Crystal, Space group, System, Method, Remark, Result
Al6Ni3PtCo2, -, "(100) film, about 12 Å thick ({102} on the underlying tetragonal axes)", PBEsol+DMFT, -, largest lasting magnetic moment of any d shell in the paramagnetic regime 0.305 μ_B; max. instantaneous d moment 1.399 μ_B; effective mass enhancement 1.383
Ga2Ni2Ca, "P4/nmm, #129", -, GGA-PBEsol, -, ΔE_f -0.45 eV per atom
Ti2C (dititanium carbide), -, "(100) film, about 10 Å thick, with Cr for the outermost Ti", HISS, -, "near-Fermi-level density of states (DOS, window half-width ≈ 0.2 eV) 0.247 states/eV per atom; spin polarisation of the electronic states near the Fermi level 20.53 %; largest local spin magnetic moment μ_spin 2.956 μ_B"
K2Cs2TeSe, "Imma, #74", -, GGA-PBEsol, -, ΔE_f -1.05 eV per atom
SnNbS3Se, "Pm, #6", -, r²SCAN+rVV10, -, lattice parameter along the a axis 5.891 Å; unit-cell parameter b 3.594 Å; lattice parameter c 6.523 Å; calculated density 4.650 g/cm^3; mean NN distance 2.486 Å; average distance from S to the nearest atom 2.449 Å
Ga2InZr2, "P4/mbm, #127", "Si_Ga center, 25% Si", r²SCAN+SOC, -, "near-Fermi-level density of states (DOS, window half-width ≈ 0.4 eV) 0.548 states/eV per atom"
VCdCsCl6, "P312, #149", "Xe_i^0 center, 27-atom cell", B3PW91, doubtful, theoretical largest energy gap near the Fermi level 3.071 eV
BaAu3Ge, C2/m, "Ni substituting for Au (4-fold site), 1 in 18", SevenNet-l3i5 (machine-learned potential), -, energy of substitution 0.73 eV
Ge6S3Se2Te, "Cm, #8", "Al_Ge center (next to 4 S, 1 Se and 1 Te), 16.7% Al", GGA-PBEsol, -, lattice parameter along the a axis 12.79 Å; unit-cell parameter b 3.662 Å; lattice parameter c 11.31 Å; average bond length at the dopant site (6 nearest neighbors) 2.555 Å; change in cell volume per atom -1.230 %
Sn2RbKS3, "R-3m, #166", -, r2SCAN meta-GGA, doubtful, orientationally averaged effective hole mass (harmonic average) 0.345 m_e
Co2RhTa, "P4/mmm, #123", -, GGA-PBEsol, -, "near-Fermi-level density of states (DOS, window half-width ≈ 0.4 eV) 0.952 states/eV per atom"
Mo2Ti3, "R-3m, #166", "(0001) surface, 4.6 Å film", r2SCAN meta-GGA, -, theoretical E_g 0.00 eV